According to r2SCAN+rVV10, the band of the O-H stretch of weakly hydrogen-bonded OH bonded to Si (the lower in wavenumber of 2 such; 4 modes per cell) on α-cristobalite SiO2(101) slab bearing 4.9 single silanols (≡Si-OH) per square nanometer of surface (cell area 1.6 nm²) has a mean length of the stretching bonds of 0.968 Å, a Cartesian force constant between the bond's two atoms (along the bond) of 47.0 eV/Å² and a hydrogen-bond length from H to O of 2.29 Å.
At the r2SCAN+rVV10 level, the band of the Ge-H stretch of GeH bonded to three Si (one mode per cell) at the reacting site before the step O-H* + MoO2Cl2 → O-MoO2Cl* + HCl on Si0.5Ge0.5(100) decorated with OH on each dimer's Si atom and H on its Ge atom, zigzag along the row (cell area 1.2 nm²) (remark: one random arrangement of the alloy) shows a mean length of the stretching bonds of 1.544 Å and a Cartesian force constant between the bond's two atoms (along the bond) of 14.6 eV/Å².
According to r2SCAN+rVV10, the band of the antisymmetric N-H stretch of NH2 bonded to Si (one mode per cell) at the reacting site after the step Ru(chd)(CO)3 → Ru(chd)(CO)2* + CO (chd = 1,3-cyclohexadiene) on β-Si3N4(0001) functionalized with NH2 at 6.0/nm² and NH at 6.0/nm² (cell area 1.5 nm²) (remark: the product may have lower forms) has a mean length of the stretching bonds of 1.013 Å and a Cartesian force constant between the bond's two atoms (along the bond) of 41.2 eV/Å².
According to r2SCAN+rVV10, the band of the Ge-H stretch of GeH bonded to three Ge (5 modes per cell) at the reacting site before the step Ge-H* + MoO2Cl2 → Ge-MoO2Cl* + HCl on Ge(111) slab with a single H atom adsorbed on every top-layer atom (cell area 1.2 nm²) has a mean length of the stretching bonds of 1.545 Å and a Cartesian force constant between the bond's two atoms (along the bond) of 14.8 eV/Å².
At the rev-vdW-DF2 level, the band of the C-C stretch of CH bonded to two C and Co (mixed with the bend of CH bonded to two C and Co; the higher in wavenumber of 2 such; 2 modes per cell) at the reacting site after the step CoCp(CO)2 → Co(C5H5)(CO)* + CO* on clean Ir(111) surface (cell area 1.0 nm²) (remark: the product may have lower forms) shows a mean length of the stretching bonds of 1.430 Å.
According to rev-vdW-DF2, the band of the symmetric Ga-Cl stretch of Cl bonded to Ga (mixed with the Si-Ga stretch of Ga bonded to two Cl and Si; motion of the slab's own bonds; one mode per cell) at the reacting site after the step GaCl3(g) → GaCl2* + Cl* (at two bonded surface atoms (bare Si and bare Si)) on otherwise hydrogen-terminated Si(110) surface (cell area 1.3 nm²) (remark: the product may have lower forms) has a mean length of the stretching bonds of 2.161 Å.
According to PBEsol, the band of the Hf-O stretch of O bonded to C and Hf (mixed with the motion of the slab's own bonds; skeletal bend at Al bonded to six O; 2 modes per cell) at the reacting site after the step O-H* + Hf(OMe)4 → O-Hf(OMe)3* + MeOH on hydroxylated α-Al2O3(0001) slab bearing 15.3 bridging OH per square nanometer of surface (cell area 1.4 nm²) (remark: the product may have lower forms) has a mean length of the stretching bonds of 1.999 Å.
According to PBEsol, the band of the symmetric Si-O stretch of O bonded to Ga and Si (mixed with the Ga-O stretch of O bonded to Ga and Si; one mode per cell) at the reacting site after the step O-H* + O-Si(SiCl3)Cl2* → (O)2Si(SiCl3)Cl* + HCl (earlier: Si2Cl6 binds at O-H and loses Cl as HCl; SiCl3 = trichlorosilyl) on amorphous InGaZnO4 with 6.9 OH per nm² (1.2 nm² cell) (remark: one small patch, and a learned potential made the glass; another conformer than in r2SCAN+rVV10; the product may have lower forms) has a mean length of the stretching bonds of 1.618 Å.